crystal	space group	theory	atomic volume [Å³/atom]
V4CrIr5	P4/mmm	r²SCAN	13.5